Calculated properties

Au<sub>3</sub>VTe<sub>4</sub> (P-43m) by rev-vdW-DF2 → lowest optical-branch frequency at the BZ center (negative for an imaginary mode) 36.65 1/cm
Cs<sub>2</sub>Al<sub>2</sub>As<sub>2</sub>S (C2/m) by DFT-LDA → lowest optical-branch frequency at the BZ center (negative for an imaginary mode) 46.10 1/cm
2Ha-TaSe<sub>2</sub>, +1.6% uniaxial strain along [1-100] by HSE06+D3(BJ) → lowest optical-branch frequency at the BZ center (negative for an imaginary mode) 20.95 1/cm
Ag<sub>3</sub>As<sub>11</sub> (Cm), -1% biaxial strain in the (001) plane by r2SCAN meta-GGA → lowest optical-branch frequency at the BZ center (negative for an imaginary mode) 37.99 1/cm
LaSi<sub>2</sub> (I4<sub>1</sub>/amd), on the lattice of YSi2 by PET-OMat-S (machine-learned potential) → lowest optical-branch frequency at the BZ center (negative for an imaginary mode) 117.0 1/cm
Ag<sub>2</sub>AuIn (P4/mmm) by DFT (PBEsol) → lowest optical-branch frequency at the BZ center (negative for an imaginary mode) 76.15 1/cm, ab-plane electron-phonon resistivity at 300 K 5.659 μΩ-cm, phonon-limited resistivity along the c axis at 300 K 6.464 μΩ-cm, electron-phonon coupling constant λ 0.344, mean free path l<sub>e</sub> of conduction electrons at 300 K 16.16 nm
ordered Sn<sub>0.2</sub>Ge<sub>0.6</sub>Si<sub>0.2</sub> (Imm2) by PET-OMAD-S (machine-learned potential) → lowest optical-branch frequency at the BZ center (negative for an imaginary mode) 42.79 1/cm
ordered Hg<sub>0.2</sub>Zn<sub>0.8</sub>Te (R3m), at 1 GPa by r2SCAN meta-GGA → lowest optical-branch frequency at the BZ center (negative for an imaginary mode) 20.00 1/cm